Simulation summary

r2SCAN+U shifted to the HSE06 gap gives tetragonal FeBiSr2O6 (space group I4/m, No. 87) a refractive index at 589 nm (across c) of 2.46 and a refractive index at 589 nm (along c) of 2.57.
r2SCAN shifted to the HSE06 gap + spin-orbit coupling predicts that Pa2O5H2 (space group Cmmm) has a refractive index at 589 nm (along a) of 1.90, a refractive index at 589 nm (along b) of 2.04 and a refractive index at 589 nm (along c) of 2.07.
r2SCAN shifted to the HSE06 gap predicts that tetragonal MoSnMgO6 (space group P4_2nm, No. 102) has a refractive index at 589 nm (across c) of 2.37 and a refractive index at 589 nm (along c) of 2.47.
r2SCAN+U shifted to the HSE06 gap gives RbCaTiF6 (space group Imma) a refractive index at 589 nm (along a) of 1.46, a refractive index at 589 nm (along b) of 1.49 and a refractive index at 589 nm (along c) of 1.48.